First-principles data

We ran r2SCAN+SOC on a (10-11)-oriented surface of Sn3Au2 (R-3c, rhombohedral) (film 5.9 angstroms in thickness) and found that its electronic density of states near the Fermi level (within about 0.2 eV) is 0.467 states/eV per atom.